First-principles data

* K3Nd2AcTe6 [C2/m]: r²SCAN+rVV10 shifted to the HSE06 gap (remark: 4f levels left out) theoretical absorption onset energy minus bandgap 0.62 eV, photon energy at which the direct absorption coefficient reaches 10 μm⁻¹ 2.86 eV, α at 589 nm (direct transitions only) 0.00 per μm, ideal solar cell efficiency for a 0.5 μm thick absorber with direct absorption only 6.6 %
* Ag2MgMn2O6 [R-3]: r²SCAN+U shifted to the HSE06 gap theoretical absorption onset energy minus bandgap 0.08 eV, photon energy at which the direct absorption coefficient reaches 10 μm⁻¹ 3.03 eV, α at 589 nm (direct transitions only) 0.00 per μm, ideal solar cell efficiency for a 0.5 μm thick absorber with direct absorption only 9.3 %